Li4CoCuIn2 (space group R3m, No. 160) was studied in DFT (PBEsol), where its mean density of states in a window of roughly ±0.4 eV centred on EF equals 0.535 states/eV per atom and its DOS spin polarization near EF equals -12.99 %.

A 2D sheet of NbSe2 (at an in-plane biaxial strain of +0.5%) was studied in WC, where its mean density of states in a window of roughly ±0.4 eV centred on EF equals 0.711 states/eV per atom.

Within DFT-LDA, Ta incorporated on the Zr sublattice in ordered Hf0.4Zr0.2Ti0.4N (space group R3m, No. 160) (sublattice concentration 1/4) is found to have a mean density of states in a window of roughly ±0.4 eV centred on EF of 0.338 states/eV per atom.

A neutral Mo monovacancy in orthorhombic MoGe2 (supercell size: 24 atoms) was studied in r2SCAN meta-GGA, where its mean density of states in a window of roughly ±0.4 eV centred on EF equals 0.224 states/eV per atom.

Within DFT (PBE), S incorporated on the P sublattice (site 3 of 6) in Nb4CP3 (space group P3m1, No. 156) (doped with 16.7% sulfur) is found to have a mean density of states in a window of roughly ±0.4 eV centred on EF of 0.505 states/eV per atom.

Within vdW-DF-cx, Ga incorporated on the Ge sublattice in GeSiCSn (space group P63mc, No. 186) (sublattice concentration 1/8) is found to have a mean density of states in a window of roughly ±0.4 eV centred on EF of 0.096 states/eV per atom.

As incorporated on the Sn sublattice in CdB4Sn (space group Pmmm, No. 47) (doped with 25% arsenic) was studied in DFT (PBEsol) (remark: doubtful), where its mean density of states in a window of roughly ±0.4 eV centred on EF equals 0.280 states/eV per atom.

Ti2MoSi6 (space group C222, No. 21) was studied in r2SCAN meta-GGA, where its mean density of states in a window of roughly ±0.4 eV centred on EF equals 0.289 states/eV per atom.